Calculated properties

According to r2SCAN meta-GGA, an O atom (neighbours Ga at 1.84 Å (which has 4 O), Ga at 1.86 Å (4 O), Zn at 1.96 Å (4 O)) in amorphous gallium zinc oxide with an atomic Ga:Zn ratio of 2:1 (melt-quench model no. 5, without defects) (remark: not checked against measurements; a learned potential made the glass) has an O 1s binding energy shift without final-state effects, relative to the O average in the defect-free film of 0.11 eV. At the r2SCAN meta-GGA level, an O atom (bonded to 3 Ga; 3.85 Å from the defect) at interstitial H (charge +1; as a hydroxyl; nearest metals Ga at 2.3 Å, Ga at 2.6 Å, Ga at 2.7 Å, Ga at 2.7 Å and Ga at 2.9 Å) in a-Ga2O3 (remark: not checked against measurements; a learned potential made the glass; without the cell's charged background, about 0.2 eV higher per unit of positive charge; with the core hole its sign may differ) shows an O 1s binding energy shift without final-state effects, relative to the O average in the defect-free film of -0.02 eV and an initial-state chemical shift of the O 1s XPS binding energy from the same atom's defect-free value of 0.04 eV. According to r2SCAN meta-GGA, an O atom (bonded to 1 Ga and 3 Zn; 3.11 Å from the defect) at interstitial H (charge -1; as a hydroxyl; nearest metals Zn at 2.4 Å, Zn at 2.5 Å, In at 2.7 Å, In at 3.0 Å and Zn at 3.1 Å) in a-InGaZnO (In:Ga:Zn = 5:1:3) (remark: not checked against measurements; a learned potential made the glass; it may ionize in a larger cell; metals trap two of the electrons, and in HSE06 such forms are almost never as stable as charge +1; without the cell's charged background, about 0.2 eV higher per unit of positive charge; with the core hole its sign may differ) has an O 1s binding energy shift without final-state effects, relative to the O average in the defect-free film of 0.07 eV and an initial-state chemical shift of the O 1s XPS binding energy from the same atom's defect-free value of 0.06 eV. According to r2SCAN meta-GGA, an O atom (bonded to 1 Ga and 2 Zn; to 1 Ga and 3 Zn without the defect; 2.89 Å from the defect) at an O vacancy holding one H (charge -1; as H on metal; the missing O was bonded to 1 Ga and 3 Zn; nearest metals Zn at 1.9 Å, Zn at 2.0 Å, Ga at 2.1 Å, Zn at 2.7 Å and Ga at 2.8 Å) in a-InGaZnO (In:Ga:Zn = 1:3:6) (remark: not checked against measurements; a learned potential made the glass; metals trap two of the electrons, and in HSE06 such forms are almost never as stable as charge +1; without the cell's charged background, about 0.2 eV higher per unit of positive charge; with the core hole its sign may differ) has an O 1s binding energy shift without final-state effects, relative to the O average in the defect-free film of -0.60 eV and an initial-state chemical shift of the O 1s XPS binding energy from the same atom's defect-free value of -0.17 eV. According to r2SCAN meta-GGA, an O atom (bonded to 2 In and 1 Ga; 3.39 Å from the defect) at interstitial H (charge -1; as H on metal; nearest metals In at 1.8 Å, In at 2.0 Å, Ga at 3.1 Å, Ga at 3.5 Å and Ga at 3.7 Å) in amorphous indium gallium oxide with an atomic In:Ga ratio of 1:1 (remark: not checked against measurements; a learned potential made the glass; usually not the lowest form at this charge; without the cell's charged background, about 0.2 eV higher per unit of positive charge; with the core hole its sign may differ) has an O 1s binding energy shift without final-state effects, relative to the O average in the defect-free film of -0.37 eV and an initial-state chemical shift of the O 1s XPS binding energy from the same atom's defect-free value of -0.10 eV. According to r2SCAN meta-GGA, an O atom (bonded to 1 In, 1 Ga and 1 Zn; 3.21 Å from the defect) at interstitial H (charge +1; as a hydroxyl; nearest metals Ga at 2.6 Å, In at 2.7 Å, In at 2.7 Å, Zn at 3.2 Å and Ga at 3.2 Å) in a-InGaZnO (In:Ga:Zn = 2:3:1) (remark: not checked against measurements; a learned potential made the glass; includes a lasting rearrangement of the glass; without the cell's charged background, about 0.2 eV higher per unit of positive charge; with the core hole its sign may differ) has an O 1s binding energy shift without final-state effects, relative to the O average in the defect-free film of -0.29 eV and an initial-state chemical shift of the O 1s XPS binding energy from the same atom's defect-free value of -0.04 eV. At the r2SCAN meta-GGA level, an O atom (bonded to 2 In and 1 Ga; 2.74 Å from the defect) at an O vacancy (charge +2; the missing O was bonded to 2 In and 1 Ga; nearest metals In at 2.2 Å, In at 2.2 Å, Ga at 2.9 Å, In at 3.1 Å and Ga at 3.2 Å) in amorphous indium gallium oxide with an atomic In:Ga ratio of 2:1 (remark: not checked against measurements; a learned potential made the glass; without the cell's charged background, about 0.2 eV higher per unit of positive charge; with the core hole its sign may differ) shows an O 1s binding energy shift without final-state effects, relative to the O average in the defect-free film of 0.18 eV and an initial-state chemical shift of the O 1s XPS binding energy from the same atom's defect-free value of 0.09 eV. According to r2SCAN meta-GGA, an O atom (bonded to 2 In, 1 Ga and 1 Zn; 3.45 Å from the defect) at an O vacancy (charge +2; the missing O was bonded to 2 In and 1 Ga; nearest metals In at 2.0 Å, Ga at 2.1 Å, Ga at 2.5 Å, In at 2.7 Å and Ga at 3.3 Å) in a-InGaZnO4 model prepared by cooling at 3 K/ps (remark: not checked against measurements; a learned potential made the glass; without the cell's charged background, about 0.2 eV higher per unit of positive charge; with the core hole its sign may differ) has an O 1s binding energy shift without final-state effects, relative to the O average in the defect-free film of 0.12 eV and an initial-state chemical shift of the O 1s XPS binding energy from the same atom's defect-free value of 0.26 eV. At the r2SCAN meta-GGA level, an O atom (neighbours Ga at 1.81 Å (which has 4 O), Zn at 2.01 Å (3 O), In at 2.43 Å (6 O), In at 2.51 Å (6 O); 3.15 Å from the defect) at an O vacancy (charge 0; the missing O was bonded to 3 In and 1 Zn; nearest metals In at 1.7 Å, Zn at 1.8 Å, In at 2.1 Å, In at 2.6 Å and Zn at 3.5 Å) in a-InGaZnO (In:Ga:Zn = 2:1:2) (remark: not checked against measurements; a learned potential made the glass; with the core hole its sign may differ) shows an O 1s binding energy shift without final-state effects, relative to the O average in the defect-free film of 0.25 eV and an initial-state chemical shift of the O 1s XPS binding energy from the same atom's defect-free value of 0.72 eV. At the r2SCAN meta-GGA level, an O atom (bonded to 3 In and 1 Zn; 3.31 Å from the defect) at an O vacancy holding one H (charge +1; as H on metal; the missing O was bonded to 2 Ga and 1 Zn; nearest metals Ga at 1.8 Å, Zn at 1.9 Å, Ga at 2.8 Å, Ga at 3.2 Å and In at 3.5 Å) in a-InGaZnO (In:Ga:Zn = 10:1:1) (remark: not checked against measurements; a learned potential made the glass; without the cell's charged background, about 0.2 eV higher per unit of positive charge; with the core hole its sign may differ) shows an O 1s binding energy shift without final-state effects, relative to the O average in the defect-free film of 0.31 eV and an initial-state chemical shift of the O 1s XPS binding energy from the same atom's defect-free value of -0.09 eV. According to r2SCAN meta-GGA, an O atom (bonded to 2 Ga and 1 Zn; 2.87 Å from the defect) at an O vacancy holding one H (charge -1; as H on metal; the missing O was bonded to 3 Ga; nearest metals Ga at 1.8 Å, Ga at 1.8 Å, Ga at 1.9 Å, Zn at 3.6 Å and Ga at 3.6 Å) in amorphous gallium zinc oxide with an atomic Ga:Zn ratio of 5:1 (remark: not checked against measurements; a learned potential made the glass; metals trap two of the electrons; without the cell's charged background, about 0.2 eV higher per unit of positive charge; with the core hole its sign may differ) has an O 1s binding energy shift without final-state effects, relative to the O average in the defect-free film of -0.38 eV and an initial-state chemical shift of the O 1s XPS binding energy from the same atom's defect-free value of -0.18 eV. According to r2SCAN meta-GGA, an O atom (bonded to 4 Zn; 2.62 Å from the defect) at interstitial H (charge -1; as H on metal; nearest metals Zn at 1.7 Å, In at 1.9 Å, Zn at 2.2 Å, Zn at 3.3 Å and Zn at 3.3 Å) in a-InGaZnO (In:Ga:Zn = 5:1:6) (remark: not checked against measurements; a learned potential made the glass; usually not the lowest form at this charge; without the cell's charged background, about 0.2 eV higher per unit of positive charge; with the core hole its sign may differ) has an O 1s binding energy shift without final-state effects, relative to the O average in the defect-free film of 0.08 eV and an initial-state chemical shift of the O 1s XPS binding energy from the same atom's defect-free value of -0.57 eV. At the r2SCAN meta-GGA level, an O atom (bonded to 1 Ga and 3 Zn; 3.94 Å from the defect) at interstitial H (charge -1; as a hydroxyl; nearest metals Zn at 2.5 Å, Zn at 2.5 Å, Zn at 2.8 Å, Zn at 2.9 Å and Ga at 3.0 Å) in amorphous gallium zinc oxide with an atomic Ga:Zn ratio of 1:5 (remark: not checked against measurements; a learned potential made the glass; metals trap two of the electrons, and in HSE06 such forms are almost never as stable as charge +1; includes a lasting rearrangement of the glass; without the cell's charged background, about 0.2 eV higher per unit of positive charge; with the core hole its sign may differ) shows an O 1s binding energy shift without final-state effects, relative to the O average in the defect-free film of 0.20 eV and an initial-state chemical shift of the O 1s XPS binding energy from the same atom's defect-free value of 0.07 eV. At the r2SCAN meta-GGA level, an O vacancy holding one H (charge -1; with two electrons trapped on metals) in a-InGaZnO (In:Ga:Zn = 1:1:2) (remark: not checked against measurements; a learned potential made the glass; without the cell's charged background, about 0.2 eV higher per unit of positive charge; with the core hole its sign may differ; most sites may ionize in a larger cell; some sites include a lasting rearrangement of the glass; most sites are probably less stable than at charge +1) shows a defect-induced change in the average initial-state 1s binding energy of the same oxygen atoms within 4 Å of the defect (mean across 29 sites) of -0.06 eV, an initial-state O 1s core-level shift (CLS) in binding energy, averaged over O within a 4 Å radius of the defect versus the same atoms in the pristine host, lowest among 29 defect sites of -0.22 eV and an initial-state O 1s binding energy shift (averaged over O atoms within 4 Å of the defect, relative to the same atoms in the defect-free structure, maximum of 29 sites) of 0.18 eV. At the r2SCAN meta-GGA level, an O atom (bonded to 4 In; 3.63 Å from the defect) at an O vacancy (charge 0; the missing O was bonded to 4 In; nearest metals In at 1.4 Å, In at 2.0 Å, In at 2.4 Å, In at 2.8 Å and Zn at 3.7 Å) in amorphous indium zinc oxide with an atomic In:Zn ratio of 2:1 (remark: not checked against measurements; a learned potential made the glass; with the core hole its sign may differ) shows an O 1s binding energy shift without final-state effects, relative to the O average in the defect-free film of 0.37 eV and an initial-state chemical shift of the O 1s XPS binding energy from the same atom's defect-free value of -0.05 eV. At the r2SCAN meta-GGA level, an O atom (of a hydroxyl; neighbours In at 2.20 Å (which has 5 O), Zn at 2.26 Å (5 O), In at 2.40 Å (6 O); H at 1.005 Å; 1.0 Å from the defect) at interstitial H (charge +1; as a hydroxyl; nearest metals In at 2.5 Å, In at 2.6 Å, Ga at 2.6 Å, Zn at 2.7 Å and In at 2.7 Å) in a-InGaZnO (In:Ga:Zn = 2:1:3) (remark: not checked against measurements; a learned potential made the glass; without the cell's charged background, about 0.2 eV higher per unit of positive charge; with the core hole its sign may differ) shows an O 1s binding energy shift without final-state effects, relative to the O average in the defect-free film of 0.82 eV and an initial-state chemical shift of the O 1s XPS binding energy from the same atom's defect-free value of 1.14 eV. According to r2SCAN meta-GGA, an O atom (of a hydroxyl; neighbours In at 2.09 Å (which has 5 O), In at 2.28 Å (6 O), In at 2.41 Å (6 O); H at 0.972 Å; 0.97 Å from the defect) at interstitial H (charge +1; as a hydroxyl; nearest metals In at 2.5 Å, In at 2.5 Å, In at 2.8 Å, In at 3.0 Å and In at 3.3 Å) in a-InGaZnO (In:Ga:Zn = 4:1:1) (remark: not checked against measurements; a learned potential made the glass; without the cell's charged background, about 0.2 eV higher per unit of positive charge; with the core hole its sign may differ) has an O 1s binding energy shift without final-state effects, relative to the O average in the defect-free film of 0.97 eV and an initial-state chemical shift of the O 1s XPS binding energy from the same atom's defect-free value of 1.78 eV. At the r2SCAN meta-GGA level, an O atom (bonded to 3 In; 3.56 Å from the defect) at interstitial H (charge +1; as a hydroxyl; nearest metals Zn at 2.3 Å, Zn at 2.5 Å, In at 2.6 Å, In at 2.8 Å and In at 2.8 Å) in amorphous In-Ga-Zn oxide (In:Ga:Zn = 3:1:1) (remark: not checked against measurements; a learned potential made the glass; includes a lasting rearrangement of the glass; without the cell's charged background, about 0.2 eV higher per unit of positive charge; with the core hole its sign may differ) shows an O 1s binding energy shift without final-state effects, relative to the O average in the defect-free film of -0.46 eV and an initial-state chemical shift of the O 1s XPS binding energy from the same atom's defect-free value of -0.28 eV. According to r2SCAN meta-GGA, an O atom (neighbours Zn at 1.91 Å (which has 4 O), Zn at 1.98 Å (4 O), Zn at 2.01 Å (4 O), Zn at 2.20 Å (4 O); 2.67 Å from the defect) at interstitial H (charge -1; as H on metal; nearest metals Zn at 1.6 Å, Zn at 2.4 Å, Zn at 2.4 Å, Zn at 2.7 Å and Zn at 3.2 Å) in amorphous indium zinc oxide with an atomic In:Zn ratio of 1:3 (remark: not checked against measurements; a learned potential made the glass; usually not the lowest form at this charge; includes a lasting rearrangement of the glass; without the cell's charged background, about 0.2 eV higher per unit of positive charge; with the core hole its sign may differ) has an O 1s binding energy shift without final-state effects, relative to the O average in the defect-free film of -0.19 eV and an initial-state chemical shift of the O 1s XPS binding energy from the same atom's defect-free value of -0.42 eV. At the r2SCAN meta-GGA level, an O atom (bonded to 4 Zn; 3.62 Å from the defect) at interstitial H (charge -1; as a hydroxyl; nearest metals Zn at 2.4 Å, Zn at 2.4 Å, Zn at 2.7 Å, Zn at 2.7 Å and Zn at 3.0 Å) in amorphous In-Zn oxide (In:Zn = 1:5) (remark: not checked against measurements; a learned potential made the glass; it may ionize in a larger cell; metals trap two of the electrons, and in HSE06 such forms are almost never as stable as charge +1; includes a lasting rearrangement of the glass; without the cell's charged background, about 0.2 eV higher per unit of positive charge; with the core hole its sign may differ) shows an O 1s binding energy shift without final-state effects, relative to the O average in the defect-free film of 0.49 eV and an initial-state chemical shift of the O 1s XPS binding energy from the same atom's defect-free value of 0.04 eV. At the r2SCAN meta-GGA level, an O atom (bonded to 1 Ga and 3 Zn; to 1 Ga and 2 Zn without the defect; 3.03 Å from the defect) at an O vacancy with one H 3.9 Å away (charge -1; as H on metal; the missing O was bonded to 3 Ga; the metals nearest to the vacant site are Ga at 1.3 Å, Ga at 1.5 Å, Zn at 1.8 Å, Zn at 3.2 Å and Zn at 3.3 Å) in amorphous gallium zinc oxide with an atomic Ga:Zn ratio of 1:1 (remark: not checked against measurements; a learned potential made the glass; metals trap two of the electrons; without the cell's charged background, about 0.2 eV higher per unit of positive charge; with the core hole its sign may differ) shows an O 1s binding energy shift without final-state effects, relative to the O average in the defect-free film of -0.29 eV and an initial-state chemical shift of the O 1s XPS binding energy from the same atom's defect-free value of -0.05 eV. At the r2SCAN meta-GGA level, an O atom (bonded to 1 Ga and 2 Zn; 3.62 Å from the defect) at interstitial H (charge -1; as H on metal; nearest metals In at 1.8 Å, Ga at 2.2 Å, Ga at 2.5 Å, Ga at 2.7 Å and In at 2.8 Å) in a-InGaZnO (In:Ga:Zn = 1:4:1) (remark: not checked against measurements; a learned potential made the glass; usually not the lowest form at this charge; includes a lasting rearrangement of the glass; without the cell's charged background, about 0.2 eV higher per unit of positive charge; with the core hole its sign may differ) shows an O 1s binding energy shift without final-state effects, relative to the O average in the defect-free film of -0.30 eV and an initial-state chemical shift of the O 1s XPS binding energy from the same atom's defect-free value of 0.33 eV. At the r2SCAN meta-GGA level, an O atom (bonded to 4 In; to 3 In without the defect; 3.74 Å from the defect) at an O vacancy holding one H (charge -1; as H on metal; the missing O was bonded to 1 In and 3 Ga; nearest metals Ga at 1.4 Å, Ga at 2.0 Å, Ga at 2.3 Å, In at 3.1 Å and Ga at 3.3 Å) in amorphous indium gallium oxide with an atomic In:Ga ratio of 1:2 (remark: not checked against measurements; a learned potential made the glass; metals trap two of the electrons, and in HSE06 such forms are almost never as stable as charge +1; without the cell's charged background, about 0.2 eV higher per unit of positive charge; with the core hole its sign may differ) shows an O 1s binding energy shift without final-state effects, relative to the O average in the defect-free film of -0.42 eV and an initial-state chemical shift of the O 1s XPS binding energy from the same atom's defect-free value of 0.12 eV. At the r2SCAN meta-GGA level, an O atom (bonded to 1 In, 1 Ga and 2 Zn; 2.62 Å from the defect) at an O vacancy holding one H (charge -1; as H on metal; the missing O was bonded to 1 In, 1 Ga and 2 Zn; nearest metals Ga at 1.8 Å, Zn at 1.8 Å, In at 2.4 Å, Zn at 2.4 Å and Ga at 2.6 Å) in a-InGaZnO (In:Ga:Zn = 3:2:1) (remark: not checked against measurements; a learned potential made the glass; it may ionize in a larger cell; metals trap two of the electrons, and in HSE06 such forms are almost never as stable as charge +1; without the cell's charged background, about 0.2 eV higher per unit of positive charge; with the core hole its sign may differ) shows an O 1s binding energy shift without final-state effects, relative to the O average in the defect-free film of -0.58 eV and an initial-state chemical shift of the O 1s XPS binding energy from the same atom's defect-free value of -0.02 eV.